Calculated properties

## beta-silicon nitride, substitutional iridium on the silicon site, charge +1, no free-carrier scattering, 1e20 defects/cm³, averaged over directions
r²SCAN + T-matrix and Boltzmann transport results
remark: this method missed its lab check on dopants that give free carriers; the defect's scattering is probably a little low; this method makes the pure crystal's conductivity far too high
1/κ_defective − 1/κ_pristine at 300 K: 14 m K/kW

## ScF3(100) surface at its five-coordinated site, ligand transfer F* + SiBr4 → Br* + SiFBr3, which hands Br to a top Sc atom (originally bonded to 5 F), 1.62 nm² cell
rev-vdW-DF2//r²SCAN+rVV10 results
remark: not checked against measurements
energy of the lowest-energy bound state located relative to the separated reactants: -1.02 eV
E(separated products) − E(most strongly bound state found): 0.62 eV

## homogeneous gas reaction in which RhCl3 oxidatively adds CH3CH2I to afford Rh(C2H5)Cl3I
transition-state theory with Eckart tunneling on ωB97M-V//ωB97X-D3(BJ) results
remark: this method missed its lab check on rates; a ground state's spin is unsure; needs a change of spin, so may be far slower; another path, which needs no crossing of spins, may set the rate; may be far slower at low pressure; backside and radical paths weren't searched
log10 of the reactive fraction of collisions (spin-triplet route, 100 °C, infinite-pressure limit): -10.8
log10 of the reactive fraction of collisions (spin-triplet route, 200 °C, infinite-pressure limit): -9.5
log10 of the reactive fraction of collisions (spin-triplet route, 300 °C, infinite-pressure limit): -8.6
log10 of the reactive fraction of collisions (spin-triplet route, 400 °C, infinite-pressure limit): -8.0

## a Ga vacancy near the interface of SiO2 on GaN(1-100), 1.5 Å into the GaN from interface 2, at a site bonded to 4 N
r2SCAN results
remark: one site in one model; not converged with the cell's size; the same calculation in HSE06 missed its lab check
effective correlation energy U_eff at charge state -2: 0.85 eV

## clean Si(001)-(2×1) surface, band of the antisymmetric Si-C stretch of C bonded to four Si (the higher in wavenumber of 2 such; one mode per cell) at the reacting site after the step Si2H6(g) → Si2H5* + H* (at the two atoms of one dimer (bare Si and bare C)), 2.4 nm² cell
PBEsol results
remark: the product may have lower forms
avg. bond length (stretching bonds): 1.944 Å

## a-InGaZnO (In:Ga:Zn = 5:1:6), O atom (bonded to 2 In and 2 Zn; 3.02 Å from the defect) at interstitial H (charge -1; as H on metal; nearest metals Zn at 1.7 Å, In at 1.9 Å, Zn at 2.2 Å, Zn at 3.3 Å and Zn at 3.3 Å)
LAK on r²SCAN geometries results
remark: such values missed their lab check; a learned potential made the glass; usually not the lowest form at this charge
C_Q(¹⁷O): -1.56 MHz

## cubic elemental silver (space group No. 225), B interstitial at the (111) CTB
r²SCAN (VASP) results
QTAIM charge of B at the energetically most favorable site in the fault: 0.0 e
closest boron–silver contact at the energetically preferred site inside the fault: 2.182 Å
net atomic charge of B from Bader analysis, far from the fault: 0.0 e
shortest nearest-neighbour distance d(B–Ag) at a site remote from the fault: 2.180 Å
V_rel (far from the fault): 5.2 Å3

## ferroelectric LiTaO3 (space group R3c), P on Ta's site
r²SCAN with HSE06 band edges results
remark: a further charge may be stable
lowest stable defect charge state: -2 e

## layered hexagonal GaN co-doped with 12.5 cat% Li and 25 cat% Ti, held flat, stress-free, one quasi-random Ga30Ti12Li6N48 cell
r²SCAN+rVV10 results
effective CN of Ga: 4.0
average bond length lav of Ga: 1.968 Å
effective CN of Li: 4.4
average bond length lav of Li: 2.099 Å
effective CN of Ti: 4.3
average bond length lav of Ti: 1.971 Å

## H_i near the a-Y2O3/a-SiO2 interface, 2.0 Å into the amorphous SiO2 from interface 1, bonded to 1 O at charge +1, bonded to 1 Si at charge -1, Fermi level at the VBM of amorphous Y2O3, against H2 molecules
r2SCAN results
remark: one site in one model; includes a wider rearrangement of the stack; not converged with the cell's size; not checked against measurements
formation energy, charge state -1: 2.46 eV

## gaseous Mg(OMe), name: methoxomagnesium
binary-encounter-Bethe (BEB) theory on G0W0 levels//ωB97X-D3(BJ) results
remark: not checked against measurements
50 eV total electron ionisation (EI) cross-section: 8.37 Å²
70 eV total electron ionisation (EI) cross-section: 8.52 Å²
100 eV total electron ionisation (EI) cross-section: 8.08 Å²
200 eV total electron ionisation (EI) cross-section: 6.24 Å²
500 eV total electron ionisation (EI) cross-section: 3.61 Å²
1000 eV total electron ionisation (EI) cross-section: 2.18 Å²

## beta-gallia (space group No. 12), oxygen-sulfur pair (O_i–S_O), charge 0, at a 3-fold site of O, Cs symmetry, atom: the defect's S, with 1 O and 3 Ga as neighbours
r2SCAN results
on-site force constant along the stiffest axis (all other atoms fixed): 42.9 eV/Å²
intermediate principal value of the onsite force-constant tensor Φii (all other atoms clamped): 20.9 eV/Å²
on-site force constant along the softest direction (all other atoms fixed): 12.3 eV/Å²

## clean InN(0001) with a 2×2 In-adatom reconstruction, neutral Sb atom on N's site, 1.30 nm² cell
HSE06-D3(BJ)//r²SCAN+rVV10 results
remark: r2SCAN+rVV10 missed its lab check; includes a rearrangement of the surface; its electronic state is in doubt
segregation energy from the 6th to the 2nd atomic layer, negative if favorable: -1.99 eV

## a-SiCN:H (21 at.% H, Si46N32C26H28), one Ne atom, at one cell's bottleneck, in a ring of 10 Si, 7 C and 3 N atoms, centred 1.83 Å from the nearest atom of the undisturbed glass, closest contact Ne to H 1.97 Å
r²SCAN+rVV10 results
remark: not checked against measurements; the glass is a bond-switching model
activation energy of permeability (peak of the lowest-barrier path across the glass, gas-phase reference): 0.24 eV
diffusion barrier (highest point on the lowest-barrier path through the glass, relative to the lowest-energy site): 0.39 eV
zero-point contribution to the permeation barrier: 0.02 eV

## reaction SiBr* → Br* + Si* on Si-terminated ZrSi2(021) (axes c < a < b)
harmonic transition-state theory on r²SCAN+rVV10//rev-vdW-DF2 results
remark: the same calculation in rev-vdW-DF2 missed its lab check on barriers
log10 of the forward rate constant in s⁻¹ at 200 °C: 5.7
log10 of the forward rate constant in s⁻¹ at 300 °C: 6.9
log10 of the forward rate constant in s⁻¹ at 400 °C: 7.7
log10 kb (s⁻¹ per site, unit coverages) at 300 °C: 2.5

## surface reaction RhCl(PF3)2(ads) → RhCl(PF3)(ads) + PF3(ads) on CO-covered Rh(211) (7.3 CO per nm²), 1.78 nm² cell
harmonic transition-state theory on RPBE//rev-vdW-DF2 results
remark: it may split as it lands; may be too fast, as any rise to the separated fragments isn't counted
log10 of the forward rate constant in s⁻¹ at 200 °C: 10.0
log10 of the forward rate constant in s⁻¹ at 300 °C: 10.4
log10 of the forward rate constant in s⁻¹ at 400 °C: 10.7

## an O vacancy with added H near the interface of amorphous Al2O3 on amorphous SiO2, 0.5 Å into the amorphous SiO2 from interface 1
HSE06 results
remark: one site in one model; shallow levels aren't counted; the passivant doesn't stay bonded at the defect; includes a wider rearrangement of the stack; its depth differs with its charge
preferred charge state for a Fermi level at the valence band top of amorphous Al2O3: 3 e
q(EF = E_CBM), a-Al2O3: -1 e

## Zn on one Ti site 4.2 Å below the TiN(100) surface
rev-vdW-DF2 results
vertical offset of Zn above the highest atoms of the clean substrate: -4.28 Å
off-center displacement of Zn: 0.03 Å
d_min(Zn–N): 2.13 Å
net Bader charge of Zn: 1.13 e
maximum host-atom displacement Δr_max: 0.07 Å

## (101) surface of α-cristobalite SiO2 with 4.9 Q³ silanols/nm², band of the bend of OH bonded to Ir and Si (one mode per cell) at the reacting site after the step O-H* + Ir(EtCp)(cod) → O-Ir(cod)* + EtCpH (cod = 1,5-cyclooctadiene), 1.6 nm² cell
PBEsol results
remark: not checked against measurements; another conformer than in r2SCAN+rVV10; the product may have lower forms; rough, from few k-points
IIR per cell (in-plane, x + y): 120 km/mol

## C (space group Fd-3m), Pt on C's site, charge -2, spin 1, about C3v symmetry, nucleus: C with 4 C at 1.54 to 1.56 Å, 2.98 Å from the atom with the most spin, mean of 3 alike
HSE06 results
remark: the ground state is unsure
¹³C hyperfine A-tensor eigenvalue closest to zero: 5.15 MHz
principal ¹³C hyperfine coupling constant of intermediate magnitude: 6.44 MHz
largest-magnitude principal value of the ¹³C hyperfine tensor: 6.72 MHz
core polarisation term of the ¹³C isotropic HFCC: -0.84 MHz

## zinc-blende GaAs (space group F-43m), S on As's site next to Si on Ga's site, charge 0, C3v symmetry, local vibrational mode: the highest of 3, shared by the defect's S and Si, 2-fold degenerate
HSE06 at r²SCAN's lattice results
harmonic mode frequency ω (64-site supercell, Brillouin zone sampled at one point): 349 cm-1

## amorphous indium-gallium oxide (2:1 In:Ga), In atom (bonded to 7 O at 2.11 to 2.46 Å), defect-free, quenched sample 5
HSE06 on r²SCAN geometries results
remark: such values missed their lab check, which had only other elements; a learned potential made the glass
¹¹⁵In C_Q: 129 MHz

## gas-phase dissociative electron attachment e⁻ + PMe2(SiMe3) → PMe(SiMe3) + CH3⁻
CCSD(T)//ωB97X-D3(BJ) results
remark: not checked against measurements
thermochemical threshold at 0 K: 2.98 eV

## F⁻-induced Ge–Si bond scission in the SiGe model cluster GeH2(SiH3)-SiH3 in water, 6 further explicit waters, etchant at 1 mol/L, direct path with no adduct
PBE0-D3(BJ)/SMD//B3LYP-D4 results
remark: this method missed its lab check; rough, as its top isn't a saddle; ωB97M-V's barriers for Ge and SiGe are far above those from measured etch rates
activation free energy at 25 °C (largest rise from the reactants or any earlier minimum): 168.8 kJ mol⁻¹
log10 k (Eyring, per bond, k in s⁻¹, 25 °C, 1 M etchant): -16.8

## indiffusion of atomic fluorine at the cobalt/silicon-terminated CoSi2(110) surface, the most weakly bound atom of an adsorbed layer of 9.9 F atoms/nm² (8 per cell), with the others left on the surface, from its most stable site up to 2.15 Å deep to that 2.15 to 4.3 Å deep
rev-vdW-DF2 + harmonic transition-state theory results
remark: not checked against measurements; the shallow and deep sites lie at nearly one depth; the layer reconstructs the surface, and other reconstructions may be lower
log₁₀[k(200 °C)/s⁻¹]: 7.0
log₁₀[k(300 °C)/s⁻¹]: 8.0
log₁₀[k(400 °C)/s⁻¹]: 8.7

## a-InGaZnO (In:Ga:Zn = 3:2:1), Ga atom (bonded to 5 O at 1.84 to 2.00 Å), defect-free, quenched sample 6
r2SCAN results
remark: such values missed their lab check; a learned potential made the glass
quadrupole interaction constant C_Q of the ⁷¹Ga nucleus: -15.7 MHz
electric field gradient asymmetry parameter: 0.86

## interstitial Ir in amorphous CaMgSi2O6, charge -1, Fermi level at mid-gap, mean over cells' lowest sites
PBEsol on r²SCAN geometries results
remark: not checked against measurements; a learned potential made the glass
insertion energy relative to bulk Ir: 4.38 eV
solution energy relative to a free iridium atom: -3.99 eV

## (Be, O)-codoped Al0.75Sc0.25N in the layered hexagonal structure (buckling fixed at zero, 2.08% cation and 2.08% anion substitution, respectively), stress-free, one quasi-random Al35Sc12BeN47O cell
r2SCAN results
remark: the same calculation in HSE06 missed its lab check
calculated energy band gap (counting any defect levels): 2.26 eV

## short-circuited MoN(0001)/Al0.86B0.14N(0001)/MoN(0001) capacitor with a wurtzite film and N-terminated electrodes, 8 cation planes thick, ordered alloy with zigzag chains of the rarer cation, NiAs-type MoN strained to fit the film, abrupt single-domain model
TASK on r²SCAN+rVV10 geometries results
remark: the same calculation in r2SCAN+rVV10 missed its lab check; the electrode is strained by up to 6.4%; an electrode reconstructed; sensitive to spin; includes any change in the interface's bonding
switching-induced shift of the electron injection barrier (P away from minus toward the electrode): 1.58 eV

## adsorbed nickel cluster of 2 atoms on clean TaC(100), lowest form found, unreacted with the surface
RPBE results
remark: the same calculation in r2SCAN+rVV10 missed its lab check
energy gain per atom on clustering of isolated adatoms (positive if clustering is favorable): 0.46 eV
detachment energy of one atom to an isolated adatom: 0.92 eV
formation energy per metal atom (reference: bulk metal): 0.68 eV
Eb/n relative to isolated gas-phase atoms (positive = bound): 3.45 eV

## hydroxylated monoclinic HfO2(-111), with 2.3 terminal OH and 2.3 bridging OH per nm², reaction O-H* + O-WF5* → (O)2WF4* + HF (later ligand exchange; following O-H* + WF6 → O-WF5* + HF; the grafted W is bonded to two O of the surface), 1.31 nm² cell
rev-vdW-DF2//r²SCAN+rVV10 results
remark: r2SCAN+rVV10 missed its lab check on barriers
activation energy: 1.27 eV
reverse activation energy relative to the adsorbed products: 0.05 eV
overall barrier for reaction and desorption, taken as the largest uphill energy difference from any earlier to any later state: 1.83 eV

## Mo(110) with one threefold-site O atom per two top-layer Mo atoms (2×1 periodicity), C atom (in C4H10N; bonded to 3 H and C; C-C 1.51 Å) of reacted Hf(NEt2)4 (split into C12H30HfN3 (on O) and C4H10N (on Mo)), coverage 0.55 per nm²
PBEsol ΔSCF on r²SCAN+rVV10 geometries results
remark: its lab check passed, but had no case like this; other products may be lower
BE(C 1s) relative to the Fermi edge with single-line experimental calibration: 284.45 eV